When the (100) face of PdNi2 (Immm, orthorhombic) (thickness t = 5.3 Å) is calculated with BLYP, the magnetic moment is 0.60 μB/atom. When the (11-20) face of In3Ga2P2As3 (R3m, rhombohedral) (thickness t = 6.3 Å) is calculated with PBE, the ionization potential is 5.10 eV. We ran PET-OMat-S (machine-learned potential) on the (001) face of Fe2CoO3 (I4/mmm, tetragonal) (thickness t = 6.3 Å) and found that its surface energy is 0.70 J/m2. We ran LAK on the (110) face of zinc-blende mercury telluride (thickness t = 14.1 Å) and found that its electron affinity is 4.61 eV. In experiments on HgTe (F-43m), the electron affinity is 5.5 eV. When Ag substituting for In in PtInGa (F-43m) (1 in 8) is calculated with PBEsol, the substitution energy is 0.89 eV. We ran PBEsol on neutral Ce_Al in cubic Laves phase cerium dialuminide (supercell size: 24 atoms) and found that its mean outward shift of the defect site's first shell of neighbours is 0.139 Å and its largest shift of a host atom is 0.159 Å. We ran WC on the (100) face of TaNbN2 (Imm2, orthorhombic) (thickness t = 8.8 Å) and found that its work function is 3.93 eV. We ran r2SCAN+SOC on Bi_Nb in BaNbS3 (P63/mmc, hexagonal) (1 out of 6) (remark: doubtful: it includes the strain energy of another functional's geometry) and found that its substitution energy is 3.47 eV.